Q: What does r²SCAN give for orthorhombic La2NiSb [Pnma, #62]?
A: The heat of formation is -0.92 eV/atom.

Q: What does r²SCAN give for orthorhombic Cu3PSe2S2 [Pmn21, #31]?
A: The modulus of rigidity is 34 GPa and the E-modulus is 90 GPa.